DFT results

PBEsol gives In3AlP3Sb in Pmm2 (on the lattice of In3AlAs3Sb) (remark: without LO-TO splitting) a highest zone-center phonon frequency of 341 cm-1.

AK13 predicts that CsNa2TlCl4 in P2/m (remark: doubtful) has a hole mass (harmonic mean over directions) of 2.083 m_e.

MS-B86bl predicts that Rh7Ga in Fm-3m (remark: doubtful) has a density of states within about 0.2 eV of the Fermi level of 1.042 states/eV per atom.

LDA gives ordered KSe0.5S0.5 in P63mc (+1.5% biaxial strain in the (0001) plane) a volume of 29.2 Å³/atom.